* CaYPt2 (space group P4/mmm), -0.75% uniaxial strain along [001]: GGA-PBEsol lowest optical phonon frequency at Γ (imaginary shown as negative) 74.64 cm^-1
* Pb3Si5Ge8 (space group R3m), on the lattice of Sn3Si5Ge8: DFT-LDA N(E) within ~0.4 eV of EF 0.142 states/eV per atom
* BaMg6Al2 (space group P4/mmm): GGA-PBEsol compression modulus 38 GPa
* TiAgB (space group Cmcm), -1.2% biaxial strain in the (100) plane: r2SCAN meta-GGA lowest optical phonon frequency at Γ (imaginary shown as negative) 147.7 cm^-1
* La3CuGe3 (space group Imm2), -2% biaxial strain in the (001) plane: GGA-PBEsol volume per atom 23 Å3/atom
* CoCu2In2 (space group P3m1), at 4 GPa: r2SCAN meta-GGA (remark: doubtful; without LO-TO splitting) highest optical phonon frequency at Γ 227 cm^-1
* MgZrFe4 (space group F-43m): r2SCAN meta-GGA volume per atom 14 Å3/atom
* CdInAlTe4 (space group I-4), on the lattice of ZnInAlTe4: HSE06 hybrid DFT computed energy gap 1.9 eV
* Ca2SF2 (space group P-3m1), +1.5% shear strain between [0001] and [1-100]: vdW-DF2 E(ε) − E(0) 0.586 meV/atom, tangential stress 0.684 GPa
* ordered Zn0.5Cd0.5N6 (space group P1): r2SCAN meta-GGA volume per atom 15 Å3/atom
* ordered Sr0.5Ca0.5Mg2SiSn (space group Amm2), on the lattice of SrCaMg4Ga2Sn2: PET-MAD-S 1.6 (machine-learned potential) (remark: without LO-TO splitting) highest optical phonon frequency at Γ 298 cm^-1
* MgScNO (space group P4/mmm), at 3 GPa: r2SCANh computed energy gap 1.9 eV